DFT results

LAK on r2SCAN geometries run on amorphous InGaZnO4 with a low mass density of 5.53 g cm⁻³, H atom (neighbours Zn at 1.58 Å (which has 2 O), Zn at 1.88 Å (4 O); nearest O at 2.47 and 2.62 Å) at an O vacancy with one H 2.3 Å away (charge 0; as H on metal; the missing O was bonded to 1 Ga and 2 Zn; the metals nearest to the vacant site are Ga at 1.6 Å, Zn at 2.0 Å, Zn at 2.7 Å, Ga at 3.0 Å and Ga at 3.7 Å) (remark: a learned potential made the glass; the structure isn't a minimum in HSE06; it may ionize in a larger cell; this form is never the stable one in HSE06) finished: l = 0 component of the spin population in the atom's PAW augmentation sphere = 0.054 electrons